Calculated properties

According to hybrid DFT (HSE06), TiGaCl6 [R-3] has a calculated energy gap of 0.00 eV.
At the rVV10 level, ZrNbSe3Te [Pm, monoclinic] shows a calculated energy gap of 0.00 eV.